We ran HSE06 on a substitutional La impurity at the Ca site in Ir3RuCa2Si4 (P-4m2) (1 of 8 replaced) and found that its substitution energy is -1.00 eV.
We ran LDA on a substitutional Cl impurity at the O site (site 2 of 2) in YK3B2O6 (Pnnm) (1 of 24 replaced) (remark: doubtful: it includes the strain energy of another functional's geometry) and found that its substitution energy is 4.88 eV.
We ran r²SCAN+rVV10 on Ge substituting for Bi (site 2 of 2) in Ca2Bi2O7 (Imma) (1 in 8) (remark: doubtful: it includes the strain energy of another functional's geometry) and found that its substitution energy is -1.37 eV.
When a substitutional Cl impurity at the Te site (site 2 of 3) in a sheet of Ta2Te3 (1 of 18 replaced) is calculated with PET-OMat-S (machine-learned potential), the substitution energy is -1.12 eV.
When a substitutional Mn impurity at the B site in zinc-blende BP (F-43m) (1 of 27 replaced) is calculated with HSE06 (remark: doubtful: it includes the strain energy of another functional's geometry), the substitution energy is 4.36 eV.
When Au substituting for Pd in PdSn4 (C2/m) (1 in 6) is calculated with LDA (remark: doubtful: it includes the strain energy of another functional's geometry), the substitution energy is 0.80 eV.
When Se substituting for P (next to 4 In) in In4AlP4Sb (I-4m2) (1 in 12) is calculated with PBEsol, the substitution energy is 0.21 eV.
When Zr substituting for La (4-fold site) in La5Ru2Sn (Fmmm) (1 in 20) is calculated with PBEsol, the substitution energy is 0.50 eV.
We ran HSE06 on a substitutional In impurity at the Si site (6-fold site) in benitoite-type BaSi4O9 (1 of 8 replaced) (remark: doubtful: it includes the strain energy of another functional's geometry) and found that its substitution energy is 6.61 eV.
We ran PBEsol on a substitutional In impurity at the Sn site in Sn3Ni10 (P63/m) (1 of 6 replaced) and found that its substitution energy is 0.46 eV.
We ran SevenNet-0+D3(BJ) (machine-learned potential) on a substitutional Mn impurity at the Te site in beta-GaTe (1 of 16 replaced) and found that its substitution energy is 2.53 eV.
We ran HSE06 on a substitutional Nb impurity at the In site in InN (F-43m) (1 of 16 replaced) (remark: doubtful: it includes the strain energy of another functional's geometry) and found that its substitution energy is -1.42 eV.